First-principles data

With r2SCAN with semicore states, we obtain for a Ga atom (bonded to 4 O at 1.80 to 1.89 Å) in low-density amorphous InGaZnO4 (4.75 g/cm³) (quenched sample no. 1, free of defects) (remark: such values missed their lab check; a learned potential made the glass) a nuclear quadrupole coupling constant C_Q of ⁷¹Ga of 16.9 MHz. With DFT-r2SCAN, we obtain for a Pb_Zr center in monoclinic ZrO2 (charge state -2) (remark: such values missed their lab check) an O 1s XPS binding energy shift from the pristine host (initial-state approximation, one atom 3.6 Å away from the defect center) of -0.36 eV and an O 1s XPS binding energy shift from the pristine host (initial-state approximation, one atom 4.6 Å away from the defect center) of -0.58 eV. Calculations on the reaction SiIOCH3* → CH3O* + SiI* on Si-terminated NbSi2(10-12) with r2SCAN+rVV10//rev-vdW-DF2 (remark: not checked against measurements; the surface itself rearranges; a pose with a barely broken bond is lower) yield a ΔE of reaction with adsorbates at infinite separation of -0.83 eV. With HSE06+rVV10 on r2SCAN+rVV10 geometries, we obtain for one Ir adatom on unsupported graphene with one missing C atom, under 6% biaxial tension (remark: not checked against measurements; leaving the opening costs more) a penetration barrier through the sheet from the landing site of 1.20 eV.